| formula | case | functional | remark | result |
|---|---|---|---|---|
| dissociation of adsorbed SiH3CH3 into adsorbed CH3 and SiH3 on Si-terminated NbSi2(10-12) with 6.5 preadsorbed Br atoms per nm² | A = 1.53 nm² | harmonic transition-state theory on r2SCAN+rVV10//rev-vdW-DF2 | the same calculation in rev-vdW-DF2 missed its lab check on clean surfaces' barriers; the surface itself rearranges; an adsorbed state may be short-lived; the layer rearranges into a higher form than its reference, and a lower one may exist | log10 of the forward rate constant in s⁻¹ (200 °C) -8.4; log10 of the forward rate constant in s⁻¹ (300 °C) -5.1; log10 of the forward rate constant in s⁻¹ (400 °C) -2.9 |
| MoI2_ads + H_ads → MoI_ads + HI_ads on mixed Mo/Si-terminated tetragonal MoSi2(110) | - | harmonic transition-state theory on optB88-vdW//rev-vdW-DF2 | the same calculation in rev-vdW-DF2 missed its lab check on barriers; a lower path, on which other bonds change too, may exist | log10 of the forward rate constant in s⁻¹ (200 °C, per site at unit coverages) -8.2; log10 of the forward rate constant in s⁻¹ (300 °C, per site at unit coverages) -4.5; log10 of the forward rate constant in s⁻¹ (400 °C, per site at unit coverages) -1.9; log10 of the backward rate constant in s⁻¹ (300 °C, per site at unit coverages) 11.8 |